First-principles data

Ru(0001), with a quarter layer of O in hcp hollows (2×2), surface Ru atom (bonded to O and 9 Ru, and to N of the adsorbate; 1.0 Å below the adsorbate-free surface's top heavy atom; one of 2 alike) beside intact adsorbed Mo(NtBu)2(NMe2)2, coverage 0.57 per nm² / RPBE ΔSCF on r²SCAN+rVV10 geometries (remark: its lab check passed, but had no case like this) / core-level Ru 3d5/2 binding energy (from the Fermi level, calibrated to one measured line): 280.12 eV / core-level Ru 3d5/2 binding-energy shift (relative to the substrate's own line): 0.12 eV